Computed values

When Ru(EtCp)2 adsorbed on Al-terminated RuAl(100) precovered with 2.5 CH3 per nm² (surface cell area 1.61 nm²) is calculated with r2SCAN+rVV10//rev-vdW-DF2 (remark: the same calculation in rev-vdW-DF2 missed its lab check on clean surfaces), the surface binding energy of the adsorbate, Eb (negative if bound) is -1.13 eV and the change in adsorption energy relative to the clean surface (positive = weaker binding) is -0.34 eV.
When RuCl4 adsorbed on NH-precovered Ru(0001) with 7.9 NH per nm² (surface cell area 1.02 nm²) is calculated with rev-vdW-DF2 (remark: this method missed its lab check on clean surfaces), the surface binding energy of the adsorbate, Eb (negative if bound) is -4.76 eV.
We ran r2SCAN+rVV10//rev-vdW-DF2 on SiH4 adsorbed on Si-terminated CoSi2(111) precovered with 1.3 iPr-amd per nm² (1.49 nm² cell, iPr-amd: N,N'-diisopropylacetamidinate) (remark: the same calculation in rev-vdW-DF2 missed its lab check on clean surfaces) and found that its surface binding energy of the adsorbate, Eb (negative if bound) is -0.24 eV.
When XeF2 on fluorinated TiO2(101) (anatase) carrying 5.2 terminal F and 5.2 bridging F per square nanometre (undissociated, 0.86 molecules/nm²) is calculated with RPBE-D3//r2SCAN+rVV10 (remark: not checked against measurements), the adsorption energy, negative when adsorption is favourable is -0.22 eV.
When Ir(MeCp)(cod) adsorbed on Ir(111) precovered with 3.7 NH per nm² (1.61 nm² cell, cod: 1,5-cyclooctadiene) is calculated with RPBE//rev-vdW-DF2 (remark: the same calculation in rev-vdW-DF2 missed its lab check on clean surfaces; the layer has a lower arrangement that the search missed; the search may have missed a lower arrangement of the layer), the surface binding energy of the adsorbate, Eb (negative if bound) is 0.35 eV.
When PH3 on alpha-cristobalite SiO2(101) bearing 4.9 surface Si-H bonds per nm² (undissociated, 0.61 molecules/nm²) is calculated with ωB97M-V//r2SCAN+rVV10 (remark: not checked against measurements), the adsorption energy, negative when adsorption is favourable is -0.20 eV.
When SiCl4 adsorbed on a silicon-terminated Mo3Si(110) slab precovered with 8.9 oxygen atoms per nm² (surface cell area 1.35 nm²) is calculated with RPBE//rev-vdW-DF2 (remark: the same calculation in rev-vdW-DF2 missed its lab check on clean surfaces; the layer has a lower arrangement that the search missed), the surface binding energy of the adsorbate, Eb (negative if bound) is 0.26 eV and the change in adsorption energy relative to the clean surface (positive = weaker binding) is -0.04 eV.
We ran rev-vdW-DF2//r2SCAN+rVV10 on GaMe3 adsorbed on Ge(111), with one Cl on each top Ge atom (undissociated, 0.80 molecules/nm²) (remark: not checked against measurements) and found that its adsorption energy, negative when adsorption is favourable is -0.33 eV.
When 1,3-CHD on Mo(110) with 10.7 preadsorbed CO per nm² (1.12 nm² cell, chd: 1,3-cyclohexadiene) is calculated with RPBE//rev-vdW-DF2 (remark: the same calculation in rev-vdW-DF2 missed its lab check on clean surfaces), the surface binding energy of the adsorbate, Eb (negative if bound) is 0.07 eV.
When H2 on Al-terminated γ-TiAl(110) with 11.0 Cl nm⁻² preadsorbed (surface cell area 1.37 nm²) is calculated with RPBE//rev-vdW-DF2 (remark: the same calculation in rev-vdW-DF2 missed its lab check on clean surfaces; the surface itself rearranges; the layer rearranges into a lower form than its reference; may include a further rebuilding of the surface; the layer is metastable), the surface binding energy of the adsorbate, Eb (negative if bound) is 0.02 eV and the change in adsorption energy relative to the clean surface (positive = weaker binding) is 0.02 eV.
We ran r2SCAN+rVV10 on ZrCl4 adsorbed on GaAs(110) carrying a single OH on every top-layer Ga and a single H on every top-layer As (undissociated, 0.74 molecules/nm²) (remark: not checked against measurements; the surface is metastable, as it has a lower form; at best metastable, as a reacted form is lower in r2SCAN+rVV10) and found that its adsorption energy, negative when adsorption is favourable is -1.70 eV.
When Al(C2H5)3 on Al/Co-terminated CoAl(110) in the presence of preadsorbed cobalt (17.6 × 10¹⁴ atoms/cm²) (surface cell area 0.91 nm²) is calculated with rev-vdW-DF2 (remark: this method missed its lab check on clean surfaces; an adsorbed state may be short-lived; it may split as it lands), the surface binding energy of the adsorbate, Eb (negative if bound) is -2.03 eV.
When Si(CH3)3(OCH(CH2N(CH3)2)(CH3)) adsorbed on Cu(111) is calculated with r2SCAN+rVV10//rev-vdW-DF2 (remark: the same calculation in rev-vdW-DF2 missed its lab check), the surface binding energy of the adsorbate, Eb (negative if bound) is -1.25 eV and the E_f vs. CH4(g), NH3(g), H2O(g), SiH4(g) and H2(g) is 3.75 eV.
We ran r2SCAN+rVV10//rev-vdW-DF2 on CH3C(O)CHCCH2 on the (001) face of Al/Cu-terminated η2-CuAl in the b < c < a setting (remark: the same calculation in rev-vdW-DF2 missed its lab check) and found that its surface binding energy of the adsorbate, Eb (negative if bound) is -3.46 eV and its formation energy taking CH4(g), H2O(g) and H2(g) as reference states is 4.66 eV.
We ran rev-vdW-DF2 on Al(iPr-amd)Cl2 adsorbed on Al/Cu-terminated θ-CuAl2(101) (iPr-amd: N,N'-diisopropylacetamidinate) (remark: this method missed its lab check) and found that its surface binding energy of the adsorbate, Eb (negative if bound) is -1.13 eV and its formation energy (reference states: Al(s), CH4(g), NH3(g), HCl(g), H2(g)) is 1.89 eV.
When CH2CF2 on Rh(100) is calculated with r2SCAN+rVV10//rev-vdW-DF2 (remark: the same calculation in rev-vdW-DF2 missed its lab check), the surface binding energy of the adsorbate, Eb (negative if bound) is -1.69 eV and the formation energy taking CH4(g), HF(g) and H2(g) as reference states is 2.37 eV.